When the (11-20) surface of PtAgCu3 [R3m] (4.1 Å film) is calculated with AM05, the work function is 4.35 eV.